{"formula": "Ca8Cr7AsF40", "sg": "P-1, no. 2", "xc": "r2SCAN+U", "remark": "the magnetic order is undecided", "maximum local moment m_max [μ_B]": 2.38, "μ_0M [T]": 0.04, "ferromagnetic stabilization energy relative to the lowest competing magnetic order [meV per magnetic atom]": -1}
{"formula": "FeSc7W12O48", "sg": "P1, no. 1", "xc": "r²SCAN", "remark": "the magnetic order is undecided", "maximum local moment m_max [μ_B]": 3.97, "μ_0M [T]": 0.05, "ferromagnetic stabilization energy relative to the lowest competing magnetic order [meV per magnetic atom]": 0.0}
{"formula": "Ta7S12", "sg": "C2/m, no. 12", "xc": "r2SCAN+rVV10", "remark": "the magnetic order is undecided", "maximum local moment m_max [μ_B]": 0.44, "μ_0M [T]": 0.00, "magnitude of the spin polarisation of the Fermi-level density of states [%]": 0.00, "ferromagnetic stabilization energy relative to the lowest competing magnetic order [meV per magnetic atom]": 0.0}
{"formula": "GdNiAl2", "sg": "Cmcm, no. 63", "xc": "r²SCAN", "maximum local moment m_max [μ_B]": 7.10, "μ_0M [T]": 1.19, "magnitude of the spin polarisation of the Fermi-level density of states [%]": 40, "ferromagnetic stabilization energy relative to the lowest competing magnetic order [meV per magnetic atom]": 5}
{"formula": "Sc4TlAl", "sg": "P-6m2, no. 187", "xc": "r²SCAN", "maximum local moment m_max [μ_B]": 0.38, "μ_0M [T]": 0.16, "magnitude of the spin polarisation of the Fermi-level density of states [%]": 75, "ferromagnetic stabilization energy relative to the lowest competing magnetic order [meV per magnetic atom]": 11}
{"formula": "Zr4V4Ni3Ru", "sg": "Pm, no. 6", "xc": "r²SCAN", "remark": "the magnetic order is undecided", "maximum local moment m_max [μ_B]": 0.99, "μ_0M [T]": 0.16, "magnitude of the spin polarisation of the Fermi-level density of states [%]": 8}
{"formula": "NiSb7As24Te48", "sg": "P1", "xc": "r2SCAN+rVV10", "maximum local moment m_max [μ_B]": 0.74, "μ_0M [T]": 0.00, "ferromagnetic stabilization energy relative to the lowest competing magnetic order [meV per magnetic atom]": -1}
{"formula": "Sr4FeO6", "sg": "C2/c", "xc": "r²SCAN", "maximum local moment m_max [μ_B]": 3.11, "μ_0M [T]": 0.00, "ferromagnetic stabilization energy relative to the lowest competing magnetic order [meV per magnetic atom]": -2}
{"formula": "Co3GaSn2", "sg": "P6/mmm", "xc": "r²SCAN", "maximum local moment m_max [μ_B]": 1.19, "μ_0M [T]": 0.00, "magnitude of the spin polarisation of the Fermi-level density of states [%]": 0.00, "ferromagnetic stabilization energy relative to the lowest competing magnetic order [meV per magnetic atom]": -30}
{"formula": "La6CoIn2", "sg": "P-62m, no. 189", "xc": "r²SCAN", "maximum local moment m_max [μ_B]": 0.16, "μ_0M [T]": 0.00, "magnitude of the spin polarisation of the Fermi-level density of states [%]": 0.00, "ferromagnetic stabilization energy relative to the lowest competing magnetic order [meV per magnetic atom]": -15}
{"formula": "LaYMn4Si4", "sg": "P4/mmm", "xc": "r²SCAN", "maximum local moment m_max [μ_B]": 3.39, "μ_0M [T]": 0.00, "magnitude of the spin polarisation of the Fermi-level density of states [%]": 0.00, "ferromagnetic stabilization energy relative to the lowest competing magnetic order [meV per magnetic atom]": -106}
{"formula": "Hf6CN2", "sg": "P-31m, no. 162", "xc": "r²SCAN", "maximum local moment m_max [μ_B]": 0.04, "μ_0M [T]": 0.07, "magnitude of the spin polarisation of the Fermi-level density of states [%]": 3}